DFT results

| compound | symmetry | case | method | remark | result |
|---|---|---|---|---|---|
| oxygen vacancy with incorporated nitrogen near the interface between amorphous SiO2 and the amorphous InGaZnO4 beneath it | - | 3.1 angstroms inside the InGaZnO4 (amorphous) from interface 2 | HSE06 | one site in one model; not checked against measurements | energy required to remove the N atom to a free neutral atom at fixed defect charge +1 3.19 eV; energy required to remove the N atom to a free neutral atom at fixed defect charge 0 3.71 eV; binding energy of N relative to a free N atom (positive if bound), Fermi level at the CBM of amorphous InGaZnO4 4.48 eV |
| CH2CH2OH on the (0001) surface of ruthenium precovered with 2.0 CH2CHCHCH2 species per nm² | - | lateral cell area: 1.02 nm² | r2SCAN+rVV10//rev-vdW-DF2 | the same calculation in rev-vdW-DF2 missed its lab check on clean surfaces | E_form (ref. CH4(g), H2O(g), H2(g)) 1.51 eV; shift in adsorption energy vs. the clean surface (positive if weaker) 0.34 eV |
| single Ag interstitial in silicon-rich amorphous SiN:H with 13% H content | - | averaged over the lowest-energy site in each cell | HSE06 on r2SCAN geometries | not checked against measurements; the glass is a bond-switching model; charge or spin leaves the guest in some cells; inside a band | (+/2+) thermodynamic transition level above the valence band edge -0.10 eV |
| hydroxylated anatase TiO2 (001) facet with 4.7 singly coordinated OH groups per nm² | - | surface Ti atom (bonded to 6 O; 1.4 Å below the adsorbate-free surface's top heavy atom) beside intact adsorbed HfCl4, adsorption density 0.78 nm⁻² | HSE06 ΔSCF on r2SCAN+rVV10 geometries | its lab check passed, but had no case like this; the real surface's full reconstruction is left out; its calibration, in a metal, may not carry over; less sure for a transition metal in a compound | Ti 2p3/2 core-level binding energy (CLBE, from the surface's pre-adsorption vacuum level, aligned to one measured peak) 463.34 eV |
| extra Ir atom in methyl-doped organosilicate glass (SiCOH) at one CH3 to three Si | - | charge state -1, averaged over the lowest-energy site in each cell | r2SCAN | this method missed its lab check; the glass is a bond-switching model | separation of the iridium atom from its closest neighbor 1.57 Å |
| H3PO4 attack on a Si(OH)3-OSiH3 cluster representing SiO2 with Si–O bond rupture in aqueous medium | - | etchant at 1 mol/L, no additional explicit waters, associative path | ωB97M-V/SMD//B3LYP-D4 | this method missed its lab check | largest free energy barrier at 25 °C measured from the reactants or any preceding minimum 78.6 kJ/mol; log10 of the per-bond transition state theory rate in s⁻¹ at 25 °C in 1 M etchant -1.0; log k2 (Eyring, per bond, k2 in M⁻¹ s⁻¹, 25 °C, infinite dilution) -1.0 |
| InGaZnO4 | P2/m | Hf on In's site next to W on In's site, with its cations ordered, on the In site with 6 O neighbours at a mean 2.19 Å and the In site with 6 O neighbours at a mean 2.19 Å, net spin 1 μB at charge +3 and 2 μB at charge +2, in a metastable form at charge +3 | DD-r2SCAN | the pair isn't bound at some charges; such barriers missed their lab check, and real ones can be far lower | Marcus barrier for electron capture in charge state +3 0.04 eV; classical hole trapping barrier from configuration-coordinate potential energy curves, defect charge +2 before capture 0.92 eV; Marcus hole-capture barrier, q = +2 0.73 eV |
| sapphire (aluminum oxide) | - | substitutional gold on the aluminum site, charge state +1, total spin 1/2, approximate point group C1 | PBEsol on HSE06 geometries | - | summed spin population Σρ(Al) 0.00 electrons; summed spin population Σρ(Au) 0.39 electrons; summed spin population Σρ(O) 0.61 electrons |